First-principles data

| Formula | Symmetry | Case | Method | Remark | Result |
|---|---|---|---|---|---|
| a free-standing (010) film of 6 cation layers cut from monoclinic (P21/c) ZrO2 | - | with 1 × (O added as a peroxide) on each face per 27 Å² cell | r²SCAN+rVV10 | not checked against measurements | mean cation Bader charge in cation layer 1 (counted from the surface, mean of both faces) 2.63 e; mean cation Bader charge in cation layer 2 (counted from the surface, mean of both faces) 2.67 e; mean cation Bader charge in cation layer 3 (counted from the surface, mean of both faces) 2.67 e |
| a free-standing (001) film of 6 cation layers cut from β (C2/m) Ga2O3 | - | indexed on a 12.2 × 3.0 × 5.8 Å cell, 2×1 cell, with 4 HF taken up on each face per 37 Å² cell | LDA on r²SCAN+rVV10 geometries | not checked against measurements | surface energy (mean of both faces, relative to the crystal and free HF at 0 K) -1.24 J/m²; energy relative to the bulk β (C2/m) phase and free HF at 0 K -239.4 meV per cation; energy change from the bare film (per HF taken up, negative if favorable) -1.705 eV |
| monoclinic HfO2 | #14 | H_i defect, charge +1, no free-carrier scattering, 1e20 defects/cm³, 300 K, relaxation-time approximation | PBEsol (partly with r²SCAN force constants) + T-matrix and Boltzmann transport | the same calculation in r2SCAN missed its lab check on dopants that give free carriers; the defect's scattering is probably a little low; the host's anharmonic force constants fit less well than usual | phonon frequency (below which 50% of the heat is carried) 2.2 THz; phonon mean free path (below which 50% of the heat is carried) 43 nm |
| bixbyite In2O3 | Ia-3 | vacancy on O's site, neutral, 1e20 defects/cm³ | HSE06 (partly with r²SCAN force constants) + T-matrix and Boltzmann transport | the same calculation in r2SCAN missed its lab check; a lower structure may have been missed; this charge state may not be the stable one | lattice thermal conductivity at 200 K 14.4 W/(m K); lattice thermal conductivity at 400 K 7.42 W/(m K); lattice thermal conductivity at 600 K 5.32 W/(m K) |
| van der Waals heterostructure of monolayer SnS2 on polar monolayer Ga2Se3 (α-In2Se3 structure) | - | 1×1 on 1×1 cells, the polar layer strained to fit, as the polar layer's dipole switches from away from SnS2 to toward it | rev-vdW-DF2 | not checked against measurements; rough, as the gap is nearly or fully closed | change in energy -0.47 meV/Å²; change in the conduction band offset (SnS2's edge minus the polar layer's) -0.561 eV; change in the mean electrostatic potential at SnS2's atoms relative to the polar layer's 0.532 V |
| H-covered Ru(0001) (1 ML, fcc sites) | - | butanethiol adsorbed, 1.01 nm² cell | rev-vdW-DF2//r²SCAN+rVV10 | not checked against measurements | molecular adsorption energy (negative if bound) -0.56 eV |
| bare NiSi(010), in the setting Pnma, whose b is the shortest axis | - | Si atom (bonded to 3 C and N) of intact adsorbed SiMe3(NMe2), coverage 0.89 per nm² | RPBE ΔSCF on r²SCAN+rVV10 geometries | its lab check passed, but had no case like this; the thin slab distorts; the surface is metastable, as it has a lower form; the hole is probably overscreened in this small cell | core-level Si 2p3/2 binding energy (from the Fermi level, calibrated to one measured line) 101.71 eV; core-level Si 2p3/2 binding-energy shift (relative to the substrate's own line) 2.04 eV |
| NH3-assisted hydrolysis of the Si–O bond in the SiO2 cluster model SiF3-OSi(OH)3 in aqueous solution | - | 3 further explicit waters, etchant at 1 mol/L, an alternative to the lowest path found, associative path | LC-ωPBE-D3(BJ)/SMD//B3LYP-D4 | this method missed its lab check | Gibbs energy barrier at 25 °C (largest rise from the reactants or any minimum reached first) 67.2 kJ/mol |
| isolated Au atom adsorbed on the clean α-Al2O3(0001) surface | - | unreacted with the surface | DFT-PBEsol | the same calculation in r2SCAN+rVV10 missed its lab check | binding energy against the free atom (positive if bound) 1.01 eV |
| Hf0.5Zr0.5O2:La (Pca2₁, 6.25% cation-site substitution, 1.56% of O sites vacant for charge balance) | - | (111) film at +3% biaxial strain, one quasi-random Hf15Zr15La2O63 cell, uniform polarization reversal with oxygen crossing the cation planes, through Pbcm | DFT-PBEsol | not checked against measurements | switching barrier 153.7 meV per formula unit; energy of the reversed state relative to the start, with the dopants left in place -3.7 meV per formula unit; spontaneous polarization (half the charge switched along c) 74.0 μC/cm² |
| Σ29 (730)[001] symmetric tilt grain boundary in bcc Mo | - | - | DFT (r2SCAN) | - | shortest Mo-Mo distance 2.52 Å |
| a-SiO2/a-InGaZnO4 stack (model 2) | - | In atom (bonded to 5 O at 2.04 to 2.47 Å and 1 F at 2.19 Å; bonded to the added F; at the interface) at an O vacancy with added 2 F (charge 0; 2.0 Å into the amorphous InGaZnO4 from the interface) in a stack | HSE06 ΔSCF | atoms' shifts narrowly missed their lab check; one small model of the interface | core-level In 3d binding-energy shift (relative to the same atom without the defect) 0.51 eV |